- zincite (ZnO), K on Zn's site, charge -1: HSE06 (partly with r²SCAN force constants) + T-matrix (remark: not checked against measurements; the defect's scattering is probably a little low; a charged defect's resonance can depend on the cell's size) lowest phonon scattering resonance frequency (sharp or broad) from phase-shift analysis 2.0 THz
- diamond cubic Si (space group Fd-3m), Br on Si's site, charge +2, 1 unpaired electron: r²SCAN + T-matrix (remark: not checked against measurements; leaves out scattering by the defect's spin or reorientation; rough, as an atom is too loosely held to be harmonic) lowest phonon scattering resonance frequency (sharp or broad) from phase-shift analysis 1.7 THz
- c-boron nitride, Ta_{B} defect, neutral charge state, spin magnetic moment 2 μ_B: r²SCAN + T-matrix (remark: not checked against measurements; leaves out scattering by the defect's spin or reorientation) lowest phonon scattering resonance frequency (sharp or broad) from phase-shift analysis 2.9 THz
- gallium mononitride, Ga vacancy, defect charge of -3: PBEsol (partly with r²SCAN force constants) + T-matrix (remark: not checked against measurements; the defect's scattering is probably a little low; a charged defect's resonance can depend on the cell's size; a lower structure may have been missed; this charge state may not be the stable one) lowest phonon scattering resonance frequency (sharp or broad) from phase-shift analysis 3.9 THz
- rhombohedral IGZO (space group R3m, No. 160), Ta_{In} defect, ordered structure, +2 charge state: PBEsol (partly with r²SCAN force constants) + T-matrix (remark: not checked against measurements; the defect's scattering is probably a little low; a charged defect's resonance can depend on the cell's size; the real, disordered material conducts heat much less well) lowest phonon scattering resonance frequency (sharp or broad) from phase-shift analysis 1.7 THz
- zinc-blende GaAs (space group F-43m), Au on Ga's site, charge -2: r²SCAN + T-matrix (remark: not checked against measurements; the defect's scattering is probably a little low; a charged defect's resonance can depend on the cell's size) lowest phonon scattering resonance frequency (sharp or broad) from phase-shift analysis 1.2 THz
- 3C-SiC (space group F-43m), Mo on C's site, charge +2, Mo relaxed off the site: HSE06 (partly with r²SCAN force constants) + T-matrix (remark: not checked against measurements; the defect's scattering is probably a little low; a charged defect's resonance can depend on the cell's size; from a small supercell, whose images affect the defect strongly) lowest phonon scattering resonance frequency (sharp or broad) from phase-shift analysis 3.6 THz
- magnesium monoxide, Pt_{Mg} defect, neutral charge state, spin magnetic moment 2 μ_B: PBEsol (partly with r²SCAN force constants) + T-matrix (remark: not checked against measurements; leaves out scattering by the defect's spin or reorientation) lowest phonon scattering resonance frequency (sharp or broad) from phase-shift analysis 3.2 THz